DFT results

| Crystal | Symmetry | Functional | Result |
|---|---|---|---|
| tetragonal InZn₂Ni₃ | P4/mmm | DFT-r2SCAN | formation enthalpy -0.18 eV atom⁻¹ |
| monoclinic ordered MgSiAs₀.₅P₁.₅ | C2 | DFT-r2SCAN | per-atom electron population of the occupied Si(3p) states 2.4; per-atom electron population of the occupied As(4s) states 1.6; As 4s-band center vs. VBM (occupied states) -10.30 eV; per-atom electron population of the occupied As(4p) states 4.2; As 4p-band center vs. VBM (occupied states) -2.10 eV; per-atom electron population of the occupied P(3p) states 4.2 |
| trigonal ZrRb₂As₂S₆ | P3̄ | r²SCAN+rVV10 | volume per atom 26.9 Å^3/atom |
| orthorhombic Zn₁₀Mg₂Ca | Fmmm | DFT-r2SCAN | imaginary dielectric function ε_2 (interband only) at 3 eV 10; imaginary dielectric function ε_2 (interband only) at 5 eV 2.9 |